Calculated properties

According to PBEsol, P diffusion along the Σ3 (112)[1-10] symmetric tilt grain boundary in fcc Ir (remark: the same calculation in r2SCAN missed its lab check) has an energy penalty for substitutional occupancy by P relative to its most stable state there of 0.36 eV, an excess energy of the P_Ir–V_Ir defect complex over the most favorable P state there of 1.36 eV and a ΔE of the P interstitial or interstitialcy vs. the most stable P configuration there of 0.00 eV.